Computed values

In-on-P substitution close to the interface of a pseudomorphic In0.5Ga0.5As layer on InP(001) (8.1-Å depth into InP relative to interface 1, bonded to 4 In atoms) was studied in HSE06 (remark: one site in one model; one charge is only metastable; this method missed its lab check), where its vertical transition level relative to the valence band maximum of In0.5Ga0.5As, q = -1 → -2 equals 1.11 eV, its lattice relaxation energy following the vertical -1 → -2 transition equals 0.23 eV, its vertical transition level relative to the valence band maximum of In0.5Ga0.5As, q = -2 → -1 equals 0.66 eV, its lattice relaxation energy following the vertical -2 → -1 transition equals 0.22 eV and its mass-weighted displacement ΔQ between charge states -1 and -2 equals 3.1 amu^½ Å.
Ir on Zn's site in wurtzite ZnO (space group P63mc) (charge 0, spin 3/2, about C3v symmetry, nucleus: O with 4 Zn at 1.96 to 1.98 Å, 5.02 Å from the atom with the most spin, mean of 6 alike) was studied in r2SCAN on HSE06 geometries (remark: in a test radical the isotropic part was over 25% off the all-electron value), where its isotropic ¹⁷O HFCC equals -1.57 MHz and its anisotropic part b of the ¹⁷O hyperfine interaction (A∥ = a_iso + 2b) equals -0.20 MHz.
Within LAK on r2SCAN geometries, a Ga atom (bonded to 4 O; 3.88 Å from the defect) at interstitial H (charge -1; as a hydroxyl; nearest metals Zn at 2.4 Å, In at 2.6 Å, In at 2.7 Å, In at 3.0 Å and In at 3.3 Å) in a-InGaZnO (In:Ga:Zn = 4:1:1) (remark: such values missed their lab check; a learned potential made the glass; metals trap two of the electrons, and in HSE06 such forms are almost never as stable as charge +1; includes a lasting rearrangement of the glass) is found to have a ⁷¹Ga NMR quadrupolar coupling parameter C_Q of 36.0 MHz.
The Sc_Si-Sc_Si associate in 4H-SiC (space group P63mc) (4H, q = -1, S = 1/2, Si(k)–Si(k) sites, approx. C1 symmetry) was studied in PBEsol on HSE06 geometries, where its combined contribution of all carbon atoms to the net spin magnetisation equals 0.83 electrons, its combined contribution of all scandium atoms to the net spin magnetisation equals 0.12 electrons and its combined contribution of all silicon atoms to the net spin magnetisation equals 0.05 electrons.
An ordered monolayer of the phosphonic acid C8H19O3P (R-PO(OH)2 → RPO3H* + ½ H2, R = octyl) on bare Nb(110) was studied in optB88-vdW on rev-vdW-DF2 geometries (remark: this kind of calculation missed its lab check), where its most stable coverage by energy per molecule (among 3.72, 4.34 and 5.21) equals 3.72 molecules/nm².
zinc blende AlN with In on 4.17% of the cation sites and Gd on 4.17% of the cation sites (stress-free, one quasi-random Al44In2Gd2N48 cell) was studied in r2SCAN+rVV10, where its effective number of nearest neighbors of N equals 3.9 and its mean bond length of nitrogen atoms equals 1.906 Å.
Within r2SCAN+rVV10//rev-vdW-DF2, Cl elimination from adsorbed cyclo[CH(SiCl3)CHCHCHCH] to cyclo[CH(SiCl2)CHCHCHCH]* and Cl* on the C54-TiSi2(131) surface terminated by both Si and Ti (axes a < b < c) (remark: not checked against measurements) is found to have a reaction energy E_rxn, non-interacting separate adsorbates of -2.09 eV.
Within r2SCAN on r2SCAN+rVV10 geometries, a surface F atom (bonded to Hf; 0.4 Å below the adsorbate-free surface's top heavy atom) beside intact adsorbed AlMe2Cl on fluorinated (-111) surface of monoclinic HfO2 with 18.3 F atoms per nm² (θ = 0.76 nm⁻²) (remark: the surface is metastable, as it has a lower form; a bond of the surface opens) is found to have a Q_Bader of F (ground state) of -0.68 e and an atoms-in-molecules (AIM) charge on F with the core vacancy present and its charge counted of 0.04 e.
Within r2SCAN+rVV10//rev-vdW-DF2, Ni(CH3NC(CH3)NCH2) adsorbed on Ni/Si-terminated NiSi(010) (axes b < a < c) (remark: the same calculation in rev-vdW-DF2 missed its lab check) is found to have a formation energy (reference phases: Ni(s), CH4(g), NH3(g), H2(g)) of 2.20 eV.
A C atom (in C4H13N2Si; bonded to 3 H and N; one of 4 alike) of reacted SiH(NMe2)3 (split into C4H13N2Si (on O) and C2H6N (on Si)) on dried amorphous SiO2 surface with strained, exposed Si and a free OH density of 1.4 nm⁻² (θ = 0.69 nm⁻²) was studied in HSE06 ΔSCF on r2SCAN+rVV10 geometries (remark: not checked against measurements; one small patch, and a learned potential made the glass; the surface is metastable, as it has a lower form; other products may be lower), where its C 1s CLS (ref.: C bonded to 3 H and N in SiH(NMe2)3 gas) equals 0.21 eV.
HCOOH(ads) → CHOH(ads) + O(ads) on acetylacetonate-covered Ir(211) (1.6 ligands/nm²) (1.82 nm² cell, acac: acetylacetonate) was studied in r2SCAN+rVV10//rev-vdW-DF2 (remark: the same calculation in rev-vdW-DF2 missed its lab check on clean surfaces' barriers; the layer rearranges into a lower form than its reference; the layer has a lower arrangement that the search missed; counts from the reactant's rearranged layer; the top may be too high, as its layer is in a higher form than the reactant's; the search may have missed a lower arrangement of the layer), where its transition-state energy relative to the adsorbed reactant equals 0.80 eV.
Within r2SCAN+rVV10, Ca-Nb co-doped wurtzite GaN with 8.33% Ca and 4.17% Nb on the cation sites (no applied stress, one SQS realization with cell contents Ga42Ca4Nb2N48) (remark: not checked against measurements) is found to have an electromechanical coupling coefficient k_t² of 3.1 %.
The As_N-H_i associate in Ga1 N1 (charge 0, spin 1/2, about Cs symmetry, nucleus: N with 4 Ga at 1.93 to 1.97 Å, 1.97 Å from the atom with the most spin) was studied in DD-PBE0 on HSE06 geometries (remark: this charge is never the stable one), where its ¹⁴N isotropic hyperfine coupling constant equals 32.6 MHz, its ¹⁴N anisotropic hyperfine constant b (A∥ = a + 2b) equals 2.84 MHz, its ¹⁴N quadrupole coupling constant e²qQ/h equals 0.36 MHz and its atomic spin population (Voronoi partitioning) equals 0.066 electrons.
gaseous W(Si(OH)3)F5 was studied in ωB97X-D3(BJ), where its μ equals 1.17 D.
Within RPBE on r2SCAN+rVV10 geometries, a ferroelectric o-phase (Pca21) ZrO2 (001) layer between two grounded Mo (110) contacts (8 cation planes thick, bcc Mo strained to fit the film, abrupt single-domain model, polarization counted from cubic fluorite, with 1/2 O added and 1/2 H added for each outermost cation at its top interface, polarized toward the top interface) (remark: not checked against measurements; includes any change in the interface's reconstruction) is found to have an uncorrected OH incorporation energy at the interface, relative to the stoichiometric interface and to O2 and H2 at 0 K of -3.75 eV per OH added.
Within ωB97M-V/C-PCM//B3LYP-D4, acid hydrolysis of the Si–N bond in the silicon nitride cluster model Si(NH2)2(OH)-NHSiH3 by H3O⁺ in aqueous solution (1 explicit waters beyond the reactants, c(etchant) = 1 mol/L, associative) (remark: this method missed its lab check; with so few waters the separated reactants lie too high, so the etchant seems too reactive) is found to have a relative Gibbs energy of the pre-reactive complex (25 °C, separated reactants as zero) of -54.3 kJ/mol, a Gibbs energy of activation Δ‡G for TS1 measured from the isolated reactants (formation of the Si-O bond, 25 °C) of -40.9 kJ/mol, a relative Gibbs energy of intermediate 1 (adduct, 25 °C, separated reactants = 0) of -42.7 kJ/mol, a ΔG(separated reactants → TS2) at 25 °C with 2 H transfers in TS2 of -14.9 kJ/mol, a free energy of intermediate 2 (an adduct) with respect to the isolated reactants at 25 °C of -107.6 kJ/mol and a G_rel of the 3rd TS (2 H transfers, T = 25 °C, separated reactants as reference) of -4.8 kJ/mol.